{"formula": "incoming H atom adsorbed on Ir(111) with 23.3 B per nm² already on the surface", "case": "1.03 nm² cell", "xc": "optB88-vdW//rev-vdW-DF2", "remark": "the same calculation in rev-vdW-DF2 missed its lab check on clean surfaces; the search may have missed a lower arrangement of the layer", "reaction energy of formation from gaseous H2 [eV]": -0.82, "coverage-induced change in adsorption energy from the clean surface (positive if weaker) [eV]": -0.35}
{"formula": "adsorbed atomic H on Si-terminated tetragonal-phase MoSi2(112) precovered with 4.8 × 10¹⁴ Si atoms/cm²", "case": "1.24 nm² cell", "xc": "optB88-vdW//rev-vdW-DF2", "remark": "the same calculation in rev-vdW-DF2 missed its lab check on clean surfaces", "reaction energy of formation from gaseous H2 [eV]": -0.51, "coverage-induced change in adsorption energy from the clean surface (positive if weaker) [eV]": 0.02}
{"formula": "O interstitial in amorphous In-Ga-Zn-O (In:Ga:Zn = 1:1:4)", "case": "at a site where it rests at charge 0 as a peroxide ion, with O bonded to Zn at 1.94 Å, Zn at 1.94 Å, In at 2.54 Å, and O bonded to In at 2.12 Å, Zn at 2.21 Å, Fermi level at the conduction band minimum, against ½O2", "xc": "DD-PBE0", "remark": "a learned potential made the glass; not checked against measurements, and a related check on crystals missed; one site in one model", "E_form, charge state 0 [eV]": 0.84, "E_form, charge state -2 [eV]": -1.89}
{"formula": "O2 as a molecular interstitial in an amorphous oxide with cation composition In:Ga = 1:2", "case": "at a site beside a void where it rests at charge 0 as a triplet O2 molecule, with O bonded to In at 2.48 Å, and O bonded to no metal, Fermi level at the conduction band minimum, against O2 gas", "xc": "r²SCAN", "remark": "a learned potential made the glass; not checked against measurements, and a related check on crystals missed; without dispersion; one site in one model", "E_form, charge state 0 [eV]": 1.29, "E_form, charge state -1 [eV]": 0.65, "E_form, charge state -2 [eV]": 0.09}
{"formula": "missing oxygen atom near the interface of o-Hf0.5Zr0.5O2(100) on a-SiO2", "case": "0.6 Å into the amorphous SiO2 from interface 1, at a site bonded to 1 Hf + 1 Si, Fermi level at the VBM of orthorhombic Hf0.5Zr0.5O2, against O2 molecules", "xc": "r²SCAN", "remark": "one site in one model; not checked against measurements", "E_form(q = +1) [eV]": 3.21, "E_form(q = 0) [eV]": 5.28}
{"formula": "H2O impurity (one molecule, intact or as two OH) in amorphous 4:2:3 In-Ga-Zn oxide", "case": "at a site beside a void where it rests at charge 0 as two hydroxyls, with O bonded to In at 2.19 Å, In at 2.19 Å, Ga at 2.29 Å, and O bonded to In at 2.13 Å, In at 2.16 Å, Fermi level at the conduction band minimum, against water vapour", "xc": "HISS", "remark": "a learned potential made the glass; not checked against measurements, and a related check on crystals missed; without dispersion; one site in one model", "E_form, charge state 0 [eV]": -0.54}
{"formula": "a-Ga-Zn-O (Ga:Zn = 1:5) containing an O_i defect", "case": "at a site where it rests at charge 0 as a peroxide ion, with O bonded to Ga at 1.93 Å, Zn at 2.03 Å, Zn at 2.18 Å, and O bonded to Zn at 2.07 Å, Ga at 2.25 Å, Fermi level at the conduction band minimum, against ½O2", "xc": "HISS", "remark": "a learned potential made the glass; not checked against measurements, and a related check on crystals missed; one site in one model", "E_form, charge state 0 [eV]": 1.05, "E_form, charge state -2 [eV]": -2.15}
{"formula": "NH adsorbed on CsCl-type RuSi(110) with Ru/Si termination", "xc": "rev-vdW-DF2", "remark": "this method missed its lab check", "E_f (vs. NH3(g), H2(g)) [eV]": -0.10}
{"formula": "self-trapped holes (a peroxide at charge +2) in amorphous InGaZnO4 (cooled at 270 K/ps)", "case": "on atoms within a few Å of an O site at the top of the valence band, originally bonded to Ga at 1.86 Å, Zn at 1.93 Å, In at 2.09 Å, Fermi level at the conduction band minimum, against the perfect film", "xc": "DD-PBE0", "remark": "a learned potential made the glass; not checked against measurements, and a related check on crystals missed; a single hole may be bound too weakly; one site in one model", "E_form, charge state +1 [eV]": 2.57}
{"formula": "Ta(CH3O)(NH3) adsorbed on N-terminated ε-TaN(10-11)", "xc": "RPBE//rev-vdW-DF2", "remark": "the same calculation in rev-vdW-DF2 missed its lab check", "E_form (ref. Ta(s), CH4(g), H2O(g), NH3(g), H2(g)) [eV]": -0.28}
{"formula": "CH2NC* on Ru(0001)", "xc": "RPBE//rev-vdW-DF2", "remark": "the same calculation in rev-vdW-DF2 missed its lab check", "E_f [CH4(g)/NH3(g)/H2(g) reference] [eV]": 3.49}
{"formula": "Mo(NH2)Br3 adsorbed on Mo/N-terminated β-Mo2N(001)", "xc": "optB88-vdW//rev-vdW-DF2", "remark": "the same calculation in rev-vdW-DF2 missed its lab check", "formation energy taking Mo(s), HBr(g), NH3(g) and H2(g) as the reference states [eV]": -6.50}
{"formula": "adsorbed SiHCl2 on Si-terminated Mo3Si(110)", "xc": "RPBE//rev-vdW-DF2", "remark": "the same calculation in rev-vdW-DF2 missed its lab check", "E_f [HCl(g)/SiH4(g)/H2(g) reference] [eV]": -2.02}
{"formula": "Ir(PF3)3 adsorbed on Al/Ir-terminated IrAl(110)", "xc": "optB88-vdW//rev-vdW-DF2", "remark": "the same calculation in rev-vdW-DF2 missed its lab check", "formation energy taking Ir(s), HF(g), PH3(g) and H2(g) as the reference states [eV]": -8.11}
{"formula": "iPr-amd adsorbed on Al/Ni-terminated NiAl(110)", "case": "iPr-amd: N,N'-diisopropylacetamidinate", "xc": "optB88-vdW//rev-vdW-DF2", "remark": "the same calculation in rev-vdW-DF2 missed its lab check", "E_f [CH4(g)/NH3(g)/H2(g) reference] [eV]": 5.15}
{"formula": "CH2C(C)NCHC* on Ni(111)", "xc": "r²SCAN+rVV10//rev-vdW-DF2", "remark": "the same calculation in rev-vdW-DF2 missed its lab check", "E_f [CH4(g)/NH3(g)/H2(g) reference] [eV]": 7.88}
{"formula": "Ti(CH3CH(CH3)O)2 adsorbed on Si/Ti-terminated Ti5Si3(0001)", "xc": "r²SCAN+rVV10//rev-vdW-DF2", "remark": "the same calculation in rev-vdW-DF2 missed its lab check; run without spin, with rev-vdW-DF2's change with spin added; the program warned about an electronic state", "formation energy taking Ti(s), CH4(g), H2O(g) and H2(g) as the reference states [eV]": -0.17}
{"formula": "SiCl2CH2CHCH2 adsorbed on Si-terminated IrSi(011) (axes b < a < c)", "xc": "r²SCAN+rVV10//rev-vdW-DF2", "remark": "the same calculation in rev-vdW-DF2 missed its lab check; some starts fell apart, so it may be short-lived", "E_f (vs. CH4(g), SiH4(g), HCl(g), H2(g)) [eV]": -1.15}
{"formula": "O2 as a molecular interstitial in an amorphous oxide with cation composition In:Zn = 1:5", "case": "at a site beside a void where it rests at charge 0 as a triplet O2 molecule, with O bonded to Zn at 2.35 Å, Zn at 2.46 Å, and O bonded to Zn at 2.43 Å, Fermi level at the conduction band minimum, against O2 gas", "xc": "r²SCAN", "remark": "a learned potential made the glass; not checked against measurements, and a related check on crystals missed; without dispersion; one site in one model", "E_form, charge state 0 [eV]": 1.36, "E_form, charge state -1 [eV]": 0.92, "E_form, charge state -2 [eV]": 0.66}
{"formula": "an O vacancy near the interface of HfO2/SiO2 on Si(110)", "case": "3.5 Å into the amorphous HfO2 from interface 2, the first interface of SiO2 with HfO2, at a site bonded to 3 Hf, Fermi level at the VBM of Si, against O2 molecules", "xc": "r²SCAN", "remark": "one site in one model; the defect moves or rebonds away from this site; not checked against measurements", "E_form(q = +1) [eV]": 5.05}
{"formula": "flake-C13 adsorbed on Rh(211)", "case": "flake-C13: three fused rings of six bare carbon atoms, around one that they share", "xc": "r²SCAN+rVV10//rev-vdW-DF2", "remark": "the same calculation in rev-vdW-DF2 missed its lab check; the slab's lower magnetic state isn't used", "E_f (vs. CH4(g), H2(g)) [eV]": 22.15}
{"formula": "interstitial F in amorphous In-Ga-Zn oxide (In:Ga:Zn = 2:1:2)", "case": "at a site where it rests at charge -1 as a fluoride ion, with F bonded to Ga at 2.09 Å, Zn at 2.10 Å, In at 2.35 Å, Fermi level at the conduction band minimum, against ½F2", "xc": "r²SCAN", "remark": "a learned potential made the glass; not checked against measurements; one site in one model", "E_form, charge state -1 [eV]": -2.77}
{"formula": "CH2C adsorbed on the (010) surface of NiSi with mixed Ni/Si termination (lattice parameters b < a < c)", "xc": "rev-vdW-DF2", "remark": "this method missed its lab check", "E_f (vs. CH4(g), H2(g)) [eV]": 1.72}
{"formula": "CHCHC/PtSi(011), Si-terminated, axes b < a < c", "xc": "rev-vdW-DF2", "remark": "this method missed its lab check", "E_f (vs. CH4(g), H2(g)) [eV]": 4.82}